First-principles data

compound & space group & theory & result \\
\hline
chalcopyrite BeSiAs$_{2}$ & I$\bar{4}$2d & HSE06+D3 & average volume per atom 18.1 Å³/atom \\
Sr3Pt & P6322 & r²SCAN & crystallographic density D$_{x}$ 4.48 g/cc; decomposition energy (negative if stable) -4 meV per atom; E$_{coh}$ 3.34 eV per atom; DOS at E$_{F}$ 0.42 per eV per atom \\
Sc$_{3}$SiN$_{2}$ & P6$_{3}$/mmc & HSE06 & theoretical band-gap energy 0.00 eV \\
In$_{24}$Al$_{7}$BiP$_{32}$ (indium aluminum bismuth phosphide) & P$\bar{4}$3m & r2SCANh & theoretical band-gap energy 1.30 eV \\